Simulation summary

Formula, Symmetry, Case, Theory, Result
WMo3Te2Se6, No. 156, -, r2SCAN+rVV10, E_f -0.58 eV atom⁻¹
Sc4Ni2Sn5, No. 10, -, r2SCAN, closest Ni–Ni contact distance 2.58 Å; d_NN(Ni–Sn) 2.67 Å; d_NN(Sc–Ni) 2.67 Å; d_NN(Sc–Sn) 3.02 Å
Co3GeSe5, No. 10, -, r2SCAN, average QTAIM charge of Co 0.39 e; average QTAIM charge of Ge 0.37 e; average QTAIM charge of Se -0.31 e
K5EuMo4O16, P2/m, -, r2SCAN, electron effective mass for density of states calculations 13 mₑ; effective density of states in the conduction band at 300 K 1.1e+21 cm^-3; splitting between the lowest CB and the next like-spin CB 3.43 eV; spin splitting between the conduction band edges 3.49 eV; effective hole mass 9.9 mₑ; m_h* (DOS) 6.1 mₑ
CsBa2SnS4Cl, P21/c, 119Sn Mössbauer spectrum, r2SCAN+rVV10, Sn IS vs. CaSnO3 or SnO2 1.21 mm/s; Mössbauer quadrupole splitting of tin 0.27 mm/s; V_zz(Sn) -2.99 ×10²¹ V/m²; Sn quadrupolar asymmetry parameter η_Q 0.75
Nb3WSe8, No. 8, -, r2SCAN+rVV10, "ω_p 1.00 eV; RMS Fermi velocity 1.99 ×10⁵ m/s; resistivity–mean free path product (ρλ) 121 ×10⁻¹⁶ Ω m²; ω_p,min 0.63 eV; ħω_p (max) 1.29 eV; resistivity–mean free path product along the best axis 87.1 ×10⁻¹⁶ Ω m²"
TaCoSi, No. 62, -, r2SCAN, interband ε_2 averaged over 800–2500 nm 33
CsTaH2Cl8, No. 2, -, r2SCAN + spin-orbit coupling, VB spin splitting 0.00 meV; VB spin-splitting coefficient α 0.00 eV Å; SOC-induced conduction-band spin splitting 0.00 meV; k-linear conduction-band spin-splitting coefficient 0.00 eV Å
SrAlSn3, I4mm, -, r2SCAN, ρ × λ (worst axis) 131 ×10⁻¹⁶ Ω m²
InTiVI6, C2, -, r2SCAN+U+rVV10, net magnetization 0.44 μB/atom
La8Sn5S, I-4, 119Sn Mössbauer spectrum, r2SCAN, mean isomer shift δ with respect to CaSnO3 or SnO2 1.92 mm/s
ytterbium pyrogermanate (Yb2Ge2O7), No. 227, -, r2SCAN shifted to the HSE06 gap, direct absorption onset at α = 10 μm⁻¹ 4.89 eV; optical absorption coefficient for vertical transitions at a wavelength of 589 nm 0.00 per μm; ideal solar cell efficiency for a 0.5 μm thick absorber with direct absorption only 0.0 %
RbSrTiF6, No. 74, -, HSE06, theoretical E_gap 3.27 eV
Ca4PdAg2, R-3m, -, r2SCAN, V_zz(Pd) -0.40 ×10²¹ V/m²; Pd quadrupolar asymmetry parameter η_Q 0.00; absolute value of the nuclear quadrupole coupling constant of palladium 6.31 MHz; highest Pd NQR frequency 1.89 MHz; V_zz(Ag) -1.75 ×10²¹ V/m²; Ag quadrupolar asymmetry parameter η_Q 0.00
NaTl3Nb4O9(PO4)2, No. 40, -, r2SCAN + spin-orbit coupling, VB spin splitting 3 meV; SOC-induced conduction-band spin splitting 0.00 meV
RbCr3Se3, No. 176, -, r2SCAN, d_NN(Cr–Se) 2.54 Å; d_NN(Rb–Se) 3.61 Å